DFT results

Within r2SCAN+rVV10, GaS (R-3m) is found to have an rms vibrational amplitude of gallium along a single axis at T = 0 K of 0.044 Å and an rms vibrational amplitude of sulfur along a single axis at T = 0 K of 0.051 Å.
Within r2SCAN+rVV10, Ca3Te2Se (Immm) (at 600 K) is found to have a phonon thermal conductivity (κ_ph) of 3.3 W/m-K, a k_L (no isotope scattering) of 3.3 W/m-K, a κ_L at 100 nm grain size of 2.2 W/m-K, a phonon thermal diffusivity of 2.4 mm²/s, a heat capacity at constant volume (C_v) of 1.37 MJ/(m³ K) and an anharmonic linewidth/frequency (heat-capacity-weighted, %) of 5.0.
Within r2SCAN meta-GGA, BaGaAlO4 (C2, #5) is found to have a vibrational contribution to the free energy at 50 K of 69 meV per atom, a vibrational contribution to the free energy at 100 K of 66 meV per atom, a vibrational contribution to the free energy at 200 K of 54 meV per atom, a vibrational contribution to the free energy at 298 K of 35 meV per atom, a vibrational contribution to the free energy at 600 K of -60 meV per atom and a vibrational contribution to the free energy at 1000 K of -239 meV per atom.
Sr3In(BO3)3 (R-3, #148) was studied in r2SCAN meta-GGA, where its mean on-site interatomic force constant (IFC) for Sr equals 115 N/m, its mean on-site interatomic force constant (IFC) for In equals 281 N/m, its mean on-site interatomic force constant (IFC) for B equals 618 N/m and its mean on-site interatomic force constant (IFC) for O equals 301 N/m.